Simulation summary

Q: What does rev-vdW-DF2 give for an ordered monolayer of the carboxylic acid C7HF5O2 (R-COOH → RCOO* + ½ H2, R = pentafluorophenyl) on adsorbate-free Pt(111) surface (3 molecules per nm², 1 per cell) (remark: not checked against measurements)?
A: The per-molecule reaction energy ΔE_r (from the uncoated surface and gaseous reactant, ΔE_r < 0 favorable) is -0.56 eV, the areal reaction energy ΔE/A (uncoated surface and gas as reference, ΔE < 0 favorable) is -1.7 eV/nm² and the WF of the uncoated surface is 5.98 eV.

Task: estimate the PBEsol on r²SCAN geometries result for the iron interstitial in Ta4N3 (space group I4/mmm, tetragonal) (vacancy-ordered rock-salt structure) (remark: not checked against measurements).
Answer: E_sol(Fe) vs. bulk Fe 3.38 eV

Task: estimate the HSE result for an extra germanium atom in an interstitial position near the boundary between HfO2/SiO2 and the (001) face of Si0.75Ge0.25 strained to match silicon (7.0 Å into the Si0.75Ge0.25 from interface 4, the lower (001) face of Si0.75Ge0.25 against SiO2, bonded to 2 Ge + 4 Si at charge +2, bonded to 3 Si at charge -2) (remark: one site in one model; a metastable level; this method missed its lab check).
Answer: thermodynamic charge transition level ε(+1/0) referenced to the Si0.75Ge0.25 valence band maximum 0.08 eV, trap level (+1/0) below E_C of Si0.75Ge0.25 0.84 eV, Fermi level above the amorphous HfO2 VBM at which charge states +1 and 0 have equal formation energy 3.55 eV, separation between the amorphous HfO2 conduction-band edge and the +1/0 trap level, E_C − E_t 2.00 eV, Fermi level above the amorphous SiO2 VBM at which charge states +1 and 0 have equal formation energy 4.12 eV and separation between the amorphous SiO2 conduction-band edge and the +1/0 trap level, E_C − E_t 3.35 eV

Q: What does rev-vdW-DF2 give for a single O adatom on bare wurtzite ZnO(10-10) (remark: not checked against measurements)?
A: The ΔE_ads from the free atom (negative = exothermic) is -2.143 eV.